Calculated properties

1. Zr5B2Te in I4/mcm: DFT-r2SCAN plasma energy ħω_p 2.60 eV, rms band velocity at the Fermi level 2.49 ×10⁵ m/s, ρ0 × λ 19.6 ×10⁻¹⁶ Ω m², smallest principal plasma frequency 2.49 eV, highest plasma frequency ωp in any direction 2.81 eV, electrical resistivity times electron mean free path (ρ·λ) for transport along the best axis 16.8 ×10⁻¹⁶ Ω m²
2. Y7GeS5 in Cmcm, no. 63: DFT-r2SCAN plasma energy ħω_p 2.42 eV, rms band velocity at the Fermi level 3.21 ×10⁵ m/s, ρ0 × λ 29.4 ×10⁻¹⁶ Ω m², smallest principal plasma frequency 1.94 eV, highest plasma frequency ωp in any direction 2.70 eV, electrical resistivity times electron mean free path (ρ·λ) for transport along the best axis 25.7 ×10⁻¹⁶ Ω m²